{"formula": "CsHgOF", "sg": "P21/m", "xc": "HSE06", "volume [Å3/atom]": 29}
{"formula": "Sc₆WO₁₂", "sg": "R-3, #148", "xc": "r2SCAN", "mass density [g/cm3]": 4.98, "E_hull (compound itself excluded from the hull) [meV per atom]": -10, "cohesive energy (E_coh) [eV atom⁻¹]": 7.05}
{"formula": "RbYS2", "sg": "R-3m", "xc": "r2SCAN", "magnetization M [μ_B/atom]": 0.0}
{"formula": "MgIn₂Te₄ (magnesium indium telluride)", "sg": "I-4, #82", "xc": "rev-vdW-DF2", "calculated Eg [eV]": 1.0}
{"formula": "Tm₂S₃ (thulium sesquisulfide)", "sg": "P-1, #2", "xc": "mBJ", "remark": "4f levels left out", "band gap calculated with the modified Becke–Johnson potential [eV]": 3.18, "expt.": "Tm2S3 (cubic): band gap 2.43 eV"}
{"formula": "K₄WMoTc₂O₁₂", "sg": "I4₁/amd, #141", "xc": "r²SCAN+rVV10", "E_f [eV atom⁻¹]": -2.2}
{"formula": "CdFeO3", "sg": "P-1", "case": "double counting: following, kelvin: 600", "xc": "PBEsol+DMFT at 600 K, paramagnetic", "DMFT band gap in the paramagnetic phase [eV]": 0.6, "DMFT long-time local moment along one axis in the paramagnetic state, maximum over sites [μB]": 3.9, "largest single-axis instantaneous local moment from dynamical mean-field theory [μB]": 3.97}
{"formula": "Rb₃SbSe₂F₄", "sg": "C2, #5", "xc": "r²SCAN+rVV10", "volume [Å3/atom]": 24}
{"formula": "MnRhIr", "sg": "P4/mmm, #123", "xc": "r2SCAN", "largest local moment [μB]": 3.52, "spontaneous magnetization [T]": 0.00, "modulus of the electron spin polarization P(EF) [%]": 0.0, "energy change from FM to the most stable non-FM ordering [meV per magnetic atom]": -384}
{"formula": "CeCo₂B₂N", "sg": "I4/mmm, #139", "xc": "PBE", "E_f [eV atom⁻¹]": -0.8}
{"formula": "RbTlTe", "sg": "P31m, #157", "xc": "HSE06", "calculated minimum direct energy gap [eV]": 1.41}
{"formula": "NaCrP₂Se₆", "sg": "C2, #5", "xc": "r²SCAN+rVV10", "E_f [eV atom⁻¹]": -0.6}